First-principles data

vdW-DF2 run on trigonal TaWMo2N4 (#164) finished: near-Fermi-level density of states (DOS, window half-width ≈ 0.2 eV) = 0.344 states/eV per atom
r2SCAN+SOC run on tetragonal TaNbIn (#107) finished: near-Fermi-level density of states (DOS, window half-width ≈ 0.2 eV) = 0.705 states/eV per atom, average electron speed at the Fermi level = 3.846 10⁵ m/s
DFT (PBEsol) run on tetragonal NaBaNb2O6 (#123) finished: near-Fermi-level density of states (DOS, window half-width ≈ 0.2 eV) = 0.175 states/eV per atom, Voigt–Reuss–Hill shear modulus = 105.5 GPa, Young's modulus E in the Hill approximation = 266.9 GPa, c11 = 325.8 GPa, c12 = 156.2 GPa, c13 = 88.39 GPa
r2SCAN meta-GGA run on monoclinic Ca4Au2SbP (#10), on the lattice of Ca4Au2AsP finished: near-Fermi-level density of states (DOS, window half-width ≈ 0.2 eV) = 0.186 states/eV per atom
HISS+SOC run on tetragonal Ti5Ir (#123) finished: near-Fermi-level density of states (DOS, window half-width ≈ 0.2 eV) = 0.685 states/eV per atom
WC run on trigonal CaMgPd2Ge2 (#164) finished: near-Fermi-level density of states (DOS, window half-width ≈ 0.2 eV) = 0.430 states/eV per atom
HSE06 hybrid DFT run on cubic AuSbSn (#216) (remark: doubtful) finished: near-Fermi-level density of states (DOS, window half-width ≈ 0.2 eV) = 0.238 states/eV per atom
TPSS run on Ti2SiGe (Pmmm) finished: near-Fermi-level density of states (DOS, window half-width ≈ 0.2 eV) = 0.590 states/eV per atom, average electron speed at the Fermi level = 3.635 10⁵ m/s
DFT-LDA run on ZnSnSe (P3m1) finished: near-Fermi-level density of states (DOS, window half-width ≈ 0.2 eV) = 0.335 states/eV per atom, average electron speed at the Fermi level = 8.623 10⁵ m/s, Voigt–Reuss–Hill shear modulus = 29.64 GPa, Young's modulus E in the Hill approximation = 76.87 GPa, c11 = 102.8 GPa, c12 = 31.69 GPa
rSCAN run on tetragonal tungsten monoboride (WB) (#141), on the lattice of VB finished: near-Fermi-level density of states (DOS, window half-width ≈ 0.2 eV) = 0.232 states/eV per atom
rev-vdW-DF2 run on Heusler ScPd2Sn (Fm-3m) finished: near-Fermi-level density of states (DOS, window half-width ≈ 0.2 eV) = 0.504 states/eV per atom, average electron speed at the Fermi level = 4.882 10⁵ m/s
BLYP run on Sc3Mn2Pd (P4/mmm) finished: near-Fermi-level density of states (DOS, window half-width ≈ 0.2 eV) = 1.161 states/eV per atom, spin polarization P close to the Fermi level = -37.54 %, largest atomic spin magnetic moment = 2.668 Bohr magnetons